| Compound | Space group | Case | Functional | Remark | Electron effective mass m* [m0] |
|---|---|---|---|---|---|
| Sr3CoC3PN2 | Pm, no. 6 | - | DFT (PBEsol) | - | 1.04 |
| MgZn2Al3Sb3Te3 | Cm, no. 8 | - | SCAN+rVV10 | doubtful | 0.26 |
| CuI | P-3m1, no. 164 | two-dimensional (2D) nanosheet, 1-layer-thick film | DFT-LDA | - | 0.30 |
| CaOBr | C2/m, no. 12 | - | rVV10 | doubtful | 1.27 |
| Y2CI2 | R-3m | sheet, 1 layer | r²SCAN+D3(BJ) | - | 0.35 |
| ordered HMg0.5Hg0.5OF | Pm, no. 6 | - | r²SCAN-L | - | 0.46 |
| SrH2S2 | P-3m1, no. 164 | two-dimensional (2D) nanosheet, 1-layer-thick film | DFT-LDA | - | 0.46 |
| Zn2Si2PSb2As | C2 | - | DFT (PBEsol) | - | 0.08 |
| RbK2Tl3I6 | C2/m | - | r2SCAN meta-GGA | - | 0.43 |
| CaGa2SnO6 | R-3 | - | DFT-LDA | - | 0.34 |
| MgGa2GeN4 | I-42m, no. 121 | - | PBEsol+D3 | - | 0.19 |
| ordered Mg0.2Zn0.8S0.6Te0.4 | R3m, no. 160 | - | SCAN | - | 0.17 |